{"compound": "reaction TeOBr(g) → TeO(g) + Br(g)", "method": "PBE0-D3(BJ)//ωB97X-D3(BJ)", "remark": "not checked against measurements", "bond strength (BDE, 0 K) [eV]": 2.14}
{"compound": "gas-phase dissociation AlH2Ph → AlH2 + Ph", "method": "PBE0-D3(BJ)//ωB97X-D3(BJ)", "remark": "not checked against measurements", "bond strength (BDE, 0 K) [eV]": 3.80}